DFT results

Calculations on a random alloy of Zn0.25Mn0.75V2O4 in I41/a with r2SCAN+U yield a mean nearest neighbour distances (Zn–O) of 1.98 Å and a mean nearest neighbour distances (Mn–O) of 2.03 Å.
Calculations on a randomly mixed alloy of V₀.₂₅Cr₀.₇₅ in Im3̄m with r²SCAN yield a mean nearest neighbour distances (V–V) of 2.58 Å, a mean nearest neighbour distances (V–Cr) of 2.57 Å and a mean nearest neighbour distances (Cr–Cr) of 2.56 Å.
Calculations on a random alloy of Ca2Ni0.25Co0.75WO6 in P21/c with r2SCAN+U yield a mean nearest neighbour distances (Ni–O) of 2.08 Å and a mean nearest neighbour distances (Co–O) of 2.10 Å.
Calculations on a randomly mixed alloy of Ir₀.₄₉₂Al₀.₅₀₈ in Fm3̄m with r²SCAN yield a mean nearest neighbour distances (Ir–Ir) of 2.82 Å, a mean nearest neighbour distances (Ir–Al) of 2.66 Å and a mean nearest neighbour distances (Al–Al) of 2.85 Å.
Calculations on a randomly mixed alloy of MnPd₀.₂₅Ni₀.₇₅ in P4/mmm with r²SCAN yield a mean nearest neighbour distances (Mn–Pd) of 2.63 Å, a mean nearest neighbour distances (Mn–Ni) of 2.58 Å, a mean nearest neighbour distances (Pd–Pd) of 2.74 Å, a mean nearest neighbour distances (Pd–Ni) of 2.69 Å and a mean nearest neighbour distances (Ni–Ni) of 2.65 Å.
With r2SCAN+rVV10, we obtain for a randomly mixed alloy of Ti₀.₄₈₇Zr₀.₅₁₃S₂ in P3̄m1 a mean nearest neighbour distances (Ti–S) of 2.44 Å and a mean nearest neighbour distances (Zr–S) of 2.55 Å.
With r2SCAN+U, we obtain for a randomly mixed alloy of (Ni₀.₆₂₅Mg₀.₃₇₅)₂V₂O₇ in P2₁/c a mean nearest neighbour distances (Ni–O) of 2.05 Å and a mean nearest neighbour distances (Mg–O) of 2.08 Å.
Calculations on a randomly mixed alloy of Co₂FeGa₀.₂₅Si₀.₇₅ in Fm3̄m with r²SCAN yield a mean nearest neighbour distances (Co–Ga) of 2.47 Å and a mean nearest neighbour distances (Co–Si) of 2.42 Å.
With r2SCAN+rVV10, we obtain for a randomly mixed alloy of InGaSe (In fraction 0.896) in P6̄m2 a mean nearest neighbour distances (In–In) of 2.78 Å, a mean nearest neighbour distances (In–Ga) of 2.63 Å, a mean nearest neighbour distances (In–Se) of 2.64 Å and a mean nearest neighbour distances (Ga–Se) of 2.47 Å.
With r2SCAN+rVV10, we obtain for a randomly mixed alloy of CdZnS (Cd fraction 0.375) in P6₃mc a mean nearest neighbour distances (Cd–S) of 2.51 Å and a mean nearest neighbour distances (Zn–S) of 2.34 Å.
Calculations on a randomly mixed alloy of (Bi₀.₁Sb₀.₉)₂Te₃ in R3̄m with r2SCAN+rVV10 yield a mean nearest neighbour distances (Bi–Te) of 3.14 Å and a mean nearest neighbour distances (Sb–Te) of 3.09 Å.
With r²SCAN, we obtain for a randomly mixed alloy of Sc₀.₅Mg₀.₅B₂ in P6/mmm a mean nearest neighbour distances (Sc–B) of 2.51 Å and a mean nearest neighbour distances (Mg–B) of 2.52 Å.
Calculations on a randomly mixed alloy of Pb₀.₄₉₁Ca₀.₅₀₉S in Fm3̄m with r2SCAN+rVV10 yield a mean nearest neighbour distances (Pb–S) of 2.96 Å and a mean nearest neighbour distances (Ca–S) of 2.87 Å.
Calculations on a randomly mixed alloy of La₀.₅Sc₀.₅VO₄ in I4₁/amd with r²SCAN yield a mean nearest neighbour distances (La–O) of 2.48 Å and a mean nearest neighbour distances (Sc–O) of 2.31 Å.
Calculations on a random alloy of Nb1.5V0.5CAs in P63/mmc with r²SCAN yield a mean nearest neighbour distances (Nb–C) of 2.22 Å and a mean nearest neighbour distances (V–C) of 2.12 Å.
With r²SCAN, we obtain for a randomly mixed alloy of Au₃In₀.₂₅Sc₀.₇₅ in Pmmn a mean nearest neighbour distances (Au–In) of 2.97 Å and a mean nearest neighbour distances (Au–Sc) of 2.94 Å.